Computed values

compound & space group & case & functional & remark & result \\
\hline
Pb2SnTiO6 & P4/mmm & at 2 GPa & PBEsol & doubtful & mean electron mass 0.70 electron masses \\
orthorhombic ZrTi7Si8 & Pmmm & - & MACE-MPA-0 (machine-learned potential) & - & volume 14.9 Å³ per atom \\
orthorhombic HfTiNbN3 & Cmcm & - & PBEsol & - & density 9.564 g/cm³; mean distance to the nearest neighbour 2.157 Å; lattice constant a 4.370 Å; lattice constant b 13.12 Å; lattice constant c 4.375 Å \\
tetragonal Sn2STe & P4/mmm & - & PBE & - & volume 29.3 Å³ per atom \\
Sb2Te3 & - & 2D sheet, uniaxial ε = +1.6% along the shortest lattice translation & LDA & without LO-TO splitting & top optical phonon 181 cm⁻¹ \\
cubic Zr4CN3 & Pm-3m & pressurized to 7.5 GPa & r2SCAN & - & bulk modulus 287 GPa \\
monoclinic La4CuAlO8 & C2/m & - & PBE+U & - & computed smallest direct gap 1.002 eV \\
orthorhombic As2SiO5 & Cmc21 & - & HSE06@PBE & - & computed band gap 4.27 eV \\